Calculated properties

DFT-r2SCAN predicts that Cr_Al in platinum dialuminide [Fm-3m] has a partial charge on chromium from Bader analysis of 0.89 e, a local magnetic moment on Cr of 3.43 Bohr magnetons, a defect relaxation volume of 1.2 Å³, a d_min(Cr-Pt) of 2.59 Å and a d_min(Cr-Al) of 2.96 Å.
rev-vdW-DF2 predicts that the reaction Co(tmeda)Cl2* → Co(tmeda)Cl* + Cl* on Si-terminated CoSi2(111) precovered with 2.7 N(CH3)2 per nm² (1.49 nm² cell, tmeda: tetramethylethylenediamine) (remark: this method missed its lab check on clean surfaces' barriers; only an estimate, as no saddle converged) has a TS energy vs. gas-phase reactant of -1.64 eV.
RPBE gives dangling bond on a silicon atom with two Si and one O nearest neighbors, in the vicinity of the interface of the Si(001)/SiO2/HfO2 stack (0.6 Å into the Si from interface 1, the upper (001) face of Si against SiO2, total charge 0, reaction: Si• + H2 → Si-H + H) (remark: one path at one site in one model; the same calculation in HSE06 missed its lab check) a reaction energy referenced to isolated reactants, with the products fully separated of 1.26 eV.
DFT-r2SCAN predicts that Zn on C's site in C [Fd-3m] (net spin 2 μB at charge 0 and 1 μB at charge -1) (remark: the spin is unsure; such values missed their lab check) has an emission bandwidth at 0 K for electron capture by a center of charge 0 of 0.12 eV.
rev-vdW-DF2 predicts that WOF4 on the Si-terminated tetragonal WSi2(112) surface at an initial W coverage of 18.5 atoms/nm² (1.24 nm² of surface per periodic cell) (remark: this method missed its lab check on clean surfaces; an adsorbed state may be short-lived; it may split as it lands; the layer is metastable; it binds differently on the clean surface) has an adsorption energy penalty vs. the clean surface (positive = weaker binding) of -4.86 eV.
HSE06 on r²SCAN geometries gives an O atom (bonded to 2 In and 1 Zn; 3.48 Å from the defect) at interstitial H (charge +1; as a hydroxyl; nearest metals Zn at 2.3 Å, Zn at 2.4 Å, In at 2.5 Å, In at 2.7 Å and Zn at 2.9 Å) in a-In-Zn-O (cation ratio In:Zn = 1:5) (remark: such values missed their lab check; a learned potential made the glass) a ¹⁷O C_Q of 4.98 MHz.
PBEsol at r²SCAN's lattice gives the H_i–Y_La complex in hexagonal lanthanum oxide [P-3m1] (charge -1, Cs symmetry, local vibrational mode: the 2nd highest of 4) a harmonic wavenumber for a supercell of 70 lattice sites with single-k-point sampling of 936 1/cm.
r²SCAN + T-matrix and Boltzmann transport predicts that Zn_i in zinc-blende indium arsenide (defect charge +2, concentration 1e20 cm⁻³, carrier-phonon scattering not included) (remark: this method missed its lab check on dopants that give free carriers; the defect's scattering is probably a little low; the host's gap nearly or wholly closes in this functional) has a reduction in lattice thermal conductivity at 300 K of 39 % and a defect contribution to the thermal resistivity at 300 K of 26 m K/kW.
RPBE at r²SCAN's lattice gives P_S in sphalerite (zinc sulfide) (charge +3, C1 symmetry, local vibrational mode: the 2nd highest of 4 found about its light atoms, mainly a stretch of S-P) (remark: the defect has a further local mode, which wasn't calculated; the cell may be too small) a harmonic wavenumber for a supercell of 64 lattice sites with single-k-point sampling of 402 1/cm.
CCSD(T)//ωB97X-D3(BJ) gives the gas-phase dissociative electron attachment e⁻ + PdCp(allyl) → PdCp + allyl⁻ (remark: not checked against measurements; a structure keeps a stray imaginary mode) a thermodynamic threshold (T = 0 K) of 2.83 eV.
rev-vdW-DF2 gives the surface reaction SiH2CH3_ads → CH3_ads + SiH2_ads at the Si/Ti-terminated (0001) surface of Ti5Si3 (remark: the program warned about an electronic state) a C-Si bond length in the transition state (breaking bond) of 3.47 Å, a transition-state imaginary-mode wavenumber with immobile slab atoms, sign dropped of 34 1/cm, a q_ads(TS), net Bader charge of -1.07 e and a zero-point vibrational energy correction to the forward reaction barrier of -0.10 eV.
DFT-r2SCAN gives Cd_Sn in rutile tin dioxide (lowest-energy configuration for each charge state) (remark: the supercell may bias an open shell's anisotropy; not checked against measurements) a P_min (q = 0), lowest principal value of the elastic dipole tensor Pij (P > 0 for expansion) of 4.5 eV, a middle principal value of the elastic dipole tensor Pij at q = 0 (positive = expands the crystal) of 4.7 eV and a maximum eigenvalue of the elastic dipole tensor Pij for q = 0 (positive = expansive) of 7.8 eV.
r²SCAN + T-matrix and Boltzmann transport gives P on O's site in ZnInGaO4 [R3m] (ordered model, (3 Ga + 1 Zn)-coordinated O site, charge -1, no free-carrier scattering, 1e20 defects/cm³) (remark: this method missed its lab check on dopants that give free carriers; the real, disordered material conducts heat much less well) a mode-averaged phonon scattering rate at 1.5 THz due solely to defect-induced mass disorder of 0.024 ns⁻¹.
DFT-r2SCAN gives Al on Ga's site next to interstitial N in wurtzite GaN [P63mc] (charge +1, Cs symmetry) a N-N bond distance at the defect site of 1.268 Å, an average Al–N bond length over 4 bonds to the defect Al of 1.867 Å and a total magnetic moment (spin contribution) of 2 Bohr magnetons.
r²SCAN on r²SCAN+rVV10 geometries gives an N atom (in C8H24N4Ta; bonded to 2 C and Ta, and to Hf of the surface; one of 2 alike) of the adsorbed product of the step O-H* + Ta(NMe2)5 → O-Ta(NMe2)4* + HNMe2 on monoclinic HfO2(001) hydroxylated to 7.6 bridged OH groups/nm² (areal coverage of 0.95 per square nanometer) (remark: the product may have lower forms) a ground-state Bader charge of N of -1.24 e, a N Bader charge (core-hole state, incl. hole charge) of -1.19 e, an adsorbate Bader electron gain in the core-hole state (overstates charge transfer) of 0.22 and a max–min spread in initial-state N 1s chemical shifts among like atoms of 0.21 eV.
harmonic transition-state theory on rev-vdW-DF2 gives H loss from adsorbed (CH3)2NNH2 to give CH3N(CH2)NH2* and H* on Rh(111) after preadsorption of 1.9 C5H5 per nm² (1.57 nm² of surface per periodic cell) (remark: this method missed its lab check on clean surfaces' barriers; any barrier to entering the layer is left out; may be too fast, as any rise to the separated fragments isn't counted) a log10 γ (reaction probability per gas-phase collision with the surface, no blocking by the layer, 300 °C) of -0.1.
rev-vdW-DF2//r²SCAN+rVV10 predicts that the etch reaction CuCl2(s) + CNCH3(g) → CuCl2(CNCH3)(g) of bulk CuCl2 [C2/m] (remark: only r2SCAN+rVV10 has a lab check's verdict) has an overall reaction energy per atom removed of 0.35 eV.
PBEsol ΔSCF on r²SCAN+rVV10 geometries gives a surface Ti atom (bonded to 5 N, and to Br of the adsorbate; level with the adsorbate-free surface's top heavy atom) beside adsorbed atomic Br on bare TiN(100) (coverage 0.86 per nm²) (remark: its lab check passed, but had no case like this; its calibration, in a metal, may not carry over) a BE(Ti 2p3/2) relative to the Fermi edge with single-line experimental calibration of 455.11 eV.
rev-vdW-DF2 predicts that the reaction acac* → CH3C(O)CHC(CH2)O* + H* on Al/Ru-terminated RuAl(110) (acac: acetylacetonate) (remark: not checked against measurements) has a ΔrE for separately adsorbed species of -0.18 eV.
G0W0@ωB97X-D3(BJ)//ωB97X-D3(BJ) gives gaseous BH2(iPr) (name: isopropylborane) a negative of the energy of occupied level 7 relative to vacuum, counted from the highest, degenerate levels grouped of 16.8 eV and a negative of the energy of occupied level 8 relative to vacuum, counted from the highest, degenerate levels grouped of 20.0 eV.
DFT-r2SCAN predicts that one added atom of cadmium in tantalum carbide [Fm-3m] (C-site kick-out, with the displaced C kept in the cell) has a partial charge on cadmium from Bader analysis of -0.39 e, a local magnetic moment on Cd of 0 Bohr magnetons, a defect relaxation volume of 26.3 Å³, a d_min(Cd-C) of 2.09 Å and a d_min(Cd-Ta) of 2.52 Å.
HSE06 ΔSCF on r²SCAN geometries gives an In atom (with a share of the trapped electrons; neighbours O at 2.17, 2.20 and 2.42 Å; nearest metal Ga at 3.08 Å; 2.93 Å from the defect) at interstitial H (charge -1; as a hydroxyl; nearest metals In at 2.6 Å, In at 2.6 Å, Zn at 2.8 Å, In at 2.9 Å and Zn at 3.1 Å) in non-crystalline In–Ga–Zn oxide with [In]:[Ga]:[Zn] = 2:1:2 (remark: not checked against measurements; a learned potential made the glass; it may ionize in a larger cell; metals trap two of the electrons, and in HSE06 such forms are almost never as stable as charge +1; without the cell's charged background, about 0.2 eV higher per unit of positive charge) an In 3d core-level binding energy shift relative to the In average in the defect-free film of -0.81 eV.
LAK on r²SCAN geometries predicts that an O atom (bonded to 1 In and 3 Zn; 3.97 Å from the defect) at interstitial H (charge -1; as a hydroxyl; nearest metals Zn at 2.5 Å, Zn at 2.5 Å, Zn at 2.5 Å, Zn at 2.8 Å and Ga at 3.2 Å) in non-crystalline In–Ga–Zn oxide with [In]:[Ga]:[Zn] = 1:1:4 (remark: such values missed their lab check; a learned potential made the glass; it may ionize in a larger cell; metals trap two of the electrons, and in HSE06 such forms are almost never as stable as charge +1) has a ¹⁷O C_Q of -2.26 MHz.
HSE06-D3(BJ)//r²SCAN+rVV10 with a CCSD(T) cluster correction gives the reaction O-H* + O-InMe2* → (O)2InMe* + CH4 (later ligand exchange; following O-H* + InMe3 → O-InMe2* + CH4; the grafted In is bonded to one O and one OH of the surface) on OH-functionalized Si(100)-(2×1) with one OH/H pair on each dimer, identically oriented throughout the row (calculated in a cell of 1.18 square nanometers) (remark: r2SCAN+rVV10 missed its lab check on barriers) an energy barrier of 1.30 eV and an activation barrier for the reverse reaction, starting from the adsorbed products of 1.47 eV.